DFT results

crystal  symmetry  functional  electronic density of states at the Fermi level N(E_F) [per eV per atom]
Pd₃MnLa₂Sb₄  #115  DFT-r2SCAN  0.29
W₃As₄  #12  DFT-r2SCAN  0.45
Ge₅SeS₄  #12  DFT-r2SCAN  0.003
Ir₆WSc  #123  DFT-r2SCAN  0.45